formula  space group  case  method  remark  result
bare Ni(111)  -  ordered monolayer of the alkyne C8H6 (R-C≡CH → RCC* + ½ H2, R = phenyl), 4.81 molecules per nm², 2 per cell  rev-vdW-DF2  this kind of calculation missed its lab check; such changes were mostly too negative  overlayer-induced change in work function ΔW -1.45 eV
amorphous In-Ga oxide (In:Ga = 3:1)  -  O atom (neighbours Ga at 1.81 Å (which has 4 O), In at 2.19 Å (5 O), In at 2.37 Å (7 O); 2.48 Å from the defect) at an O vacancy holding two H (charge 0; as two H on metals; the missing O was bonded to 2 In and 2 Ga; nearest metals Ga at 1.8 Å, In at 2.3 Å, Ga at 2.5 Å, In at 2.6 Å and Ga at 3.5 Å)  LAK on r2SCAN geometries  such values missed their lab check; a learned potential made the glass; the sign means little, as η is near 1  nuclear quadrupole coupling constant C_Q of ¹⁷O 5.26 MHz; quadrupolar asymmetry 0.86
Ta(NtBu)(NEt2)3 adsorbed on hydroxylated rutile SnO2(110), with 4.7 terminal OH and 4.7 bridging OH per nm²  -  undissociated, 0.58 molecules/nm²  HSE06-D3//r2SCAN+rVV10  not checked against measurements; the gap nearly closes, so it's sensitive to the cell and method; depends on the slab's thickness; at best metastable, as a reacted form is lower in r2SCAN+rVV10  adsorption energy E_ads (negative = exothermic) -1.22 eV
β-Si3N4(0001) with 6.0 NH2 and 6.0 NH per nm²  -  band of the symmetric N-H stretch of NH2 bonded to Si (one mode per cell) at the reacting site after the step N-H* + HfCl4 → N-HfCl3* + HCl, 1.5 nm² cell  rev-vdW-DF2  the product may have lower forms  mean length of the bonds involved in the stretch 1.018 angstrom
otherwise clean InP(110)  -  reaction AsH2* + H* → AsH* + H2(g) (elimination from an adsorbed fragment; the group's H leaves with the other site's H, and its As atom bonds to that site) at two bonded surface atoms (In-AsH2 and P-H), 1.47 nm² cell  r2SCAN+rVV10  the surface rearranged as it relaxed  ZPE(separated products) − ZPE(initial state) -0.13 eV
Ge4SeS3  P-1  Ni at an interstitial site (Ni_i), ordered phase of the alloy  hybrid DFT (HSE06)  -  nearest-neighbour Ni–Ge distance, charge state +2 2.36 angstrom; nearest-neighbour Ni–S distance, charge state +1 2.24 angstrom; nearest-neighbour Ni–S distance, charge state 0 2.13 angstrom; nearest-neighbour Ni–S distance, charge state -2 2.16 angstrom
Si–C bond cleavage by aqueous HF2⁻ in the low-k organosilicate cluster model Si(OH)3-CH3  -  no extra explicit H2O, [etchant] = 1 M, associative mechanism  PBE0-D3(BJ)/SMD//B3LYP-D4  this method missed its lab check; the change with temperature is unreliable; B3LYP-D4 and ωB97M-V disagree, so the saddle may be misplaced; with so few waters the barrier may be far off  per-bond log10 TST rate (rate in s⁻¹) for 1 M etchant at T = 80 °C -9.0
Ge(110) surface with each topmost Ge atom bonded to one H atom  -  etch step (*Ge)(*GeH)2Ge(OCH3) + H2O(g) → (*Ge)(*GeH)Ge(OCH3)(OH) + *GeH2 (H2O breaking the Ge-Ge chain bond), simulation box with 1.36 nm² in-plane area  transition-state theory on rev-vdW-DF2//r2SCAN+rVV10  r2SCAN+rVV10 missed its lab check on barriers  common logarithm of the rate in s⁻¹ per empty site for crossing the barrier from the gas at 1 Torr and 25 °C -25.8; common logarithm of the rate in s⁻¹ per empty site for crossing the barrier from the gas at 1 Torr and 250 °C -13.7; common logarithm of the rate in s⁻¹ per empty site for crossing the barrier from the gas at 1 Torr and 600 °C -7.1; log base 10 of the per-second reaction rate constant of the adsorbed species at 25 °C -19.9; log base 10 of the per-second reaction rate constant of the adsorbed species at 250 °C -6.5